DFT results

We ran r2SCAN on the (116) surface of SnInSc in I4$_1$/amd, no. 141 (remark: on (116), C next to Sc, O to Sc and Sn) and found that its final-state energy for CO$_2$ dissociation onto adjacent sites (r2SCAN) is -1.68 eV.
When Mo$_8$ZrMn$_7$Sr$_{16}$O$_{48}$ in P$\bar{1}$, no. 2 is calculated with r²SCAN+U, the volumetric mass density is 5.48 g/cm³ and the signed distance to the hull of all other phases (positive above) is 4 meV atom⁻¹.
When the (010) surface of K$_2$GeAs$_2$ in Ibam, no. 72 is calculated with r2SCAN, the E$_{vac}$ − E$_{VBM}$ is 2.96 eV.
When Al$_2$Sr$_3$O$_6$ in I4/mmm, no. 139 is calculated with r2SCAN, the volumetric mass density is 4.83 g/cm³, the signed distance to the hull of all other phases (positive above) is 43 meV atom⁻¹ and the E$_{coh}$ is 5.86 eV per atom.
We ran r2SCAN on the (10-1) surface of SrCaLaBiO6 in Pc and found that its surface energy per unit area is 1.15 J/m2.
When C in R$\bar{3}$m, no. 166 is calculated with r²SCAN+D4, the E$_f$ is 0.01 eV per atom. Experiment gives C (diamond, Fd-3m) a formation enthalpy of 1.896 kJ/mol (298 K).
When the (10$\bar{1}$1) surface of Ti$_9$C$_2$O$_4$ in P$\bar{3}$c1, no. 165 is calculated with r2SCAN, the WF is 3.10 eV.
When EuOBr in P4/nmm, no. 129 is calculated with r²SCAN+rVV10 (remark: the magnetic order is undecided), the magnetic moment per atom is 2.00 Bohr magnetons per atom.
When MgNiIn4 in Cmcm is calculated with r2SCAN, the magnetic moment per atom is 0.00 Bohr magnetons per atom.
We ran derived from a search for surface states (r²SCAN) on ordered CuBSe$_{0.5}$S$_{1.5}$ in C2, no. 5 (remark: may differ on a face or cut of like energy) and found that its bulk bandgap retention at the surface with a semilocal functional is 81 %.
When CdBa$_2$Te$_3$ in Pnma, no. 62 is calculated with HSE06, the calculated smallest direct gap is 2.16 eV and the bandgap calculated with spin–orbit coupling (SOC) is 1.90 eV.
When the (041) surface of NaTlBi4 in Cmcm is calculated with r²SCAN+rVV10 (remark: perhaps lowered by a distortion), the surface energy per unit area is 0.35 J/m2.
We ran HSE06 on HgTl$_4$I$_6$ in P4/mnc, no. 128 and found that its calculated band gap is 1.79 eV.
When La$_2$SbBr$_2$ in R$\bar{3}$m, no. 166 is calculated with r²SCAN+rVV10, the exfoliation energy is 13.17 meV Å⁻².
When NdMn4Si2 in P42/mnm (temperature: 300) is calculated with r2SCAN (remark: without scattering by electrons or spins; metallic, and in good metals electrons carry most of the heat; the lattice part leaves out scattering by electrons, so may be too high), the largest principal value of the r2SCAN BTE lattice thermal conductivity tensor at 300 K is 10.06 W/mK, the isotopically pure average lattice thermal conductivity at 300 K (r2SCAN, BTE) is 8.23 W/mK, the aa component of the lattice thermal conductivity tensor at 300 K (BTE with r2SCAN force constants) is 7.06 W/mK, the lattice thermal conductivity along the b axis at 300 K (BTE, r2SCAN) is 7.06 W/mK and the c-axis phonon thermal conductivity κ$_{ph}$ at T = 300 K (Boltzmann transport equation, r²SCAN meta-GGA) is 10.06 W/mK.
When Ga$_7$MgLa$_8$O$_{24}$ in P$\bar{1}$, no. 2 is calculated with PBEsol, the cell volume per atom is 11.8 Å³ per atom.
We ran r2SCAN on YIr2Si2 in I4/mmm and found that its r.m.s. velocity on the Fermi surface is 5.74 10⁵ m/s, its ω$_p$,a is 3.86 eV, its ω$_p$,b is 3.86 eV and its ω$_p$,c is 5.47 eV.
When Zr$_3$YN$_4$ in Cmmm, no. 65 is calculated with r2SCAN, the E$_f$ is -1.94 eV per atom.
We ran PBEsol on the (011) surface of Sn$_3$InNb$_{12}$ in Pmmm, no. 47 and found that its surface energy per unit area is 2.13 J/m2.
When InYTe$_2$ in R$\bar{3}$m, no. 166 is calculated with HSE06, the calculated smallest direct gap is 1.37 eV and the bandgap calculated with spin–orbit coupling (SOC) is 0.34 eV.
We ran r2SCAN on Sc4Ni3Si in Pmm2 and found that its elongation of the Wulff polyhedron is 1.14, its flatness of the Wulff construction is 1.16, its area fraction of the dominant facet family in the Wulff shape is 43 %, its weighted surface energy of the Wulff shape is 1.37 J/m2, its formation energy at a particle size of 5 nm is -0.358 eV per atom and its sphericity of the Wulff shape is 0.90.
When the (110) surface of ScGe in Pnma is calculated with r2SCAN, the WF is 3.84 eV.
We ran r2SCAN on CoWSi in Pnma, no. 62 and found that its volumetric mass density is 12.13 g/cm³, its signed distance to the hull of all other phases (positive above) is 85 meV atom⁻¹, its E$_{coh}$ is 6.09 eV per atom and its density of states at the Fermi level is 0.47 per eV per atom.
We ran r²SCAN+rVV10 on the (012) surface of MoSn$_{11}$Pb$_4$Te$_{16}$ in I4/mmm, no. 139 and found that its surface energy per unit area is 0.38 J/m2.